{"formula": "Zr3SSe4Te", "sg": "P3m1", "case": "As substituting for S, 1 in 4", "xc": "r2SCAN+D3(BJ)", "cell length a [angstrom]": 3.790, "unit cell dimension c [angstrom]": 18.80, "average distance from the impurity site to the 3 nearest atoms [angstrom]": 2.616, "volumetric strain based on volume per atom [%]": 0.184}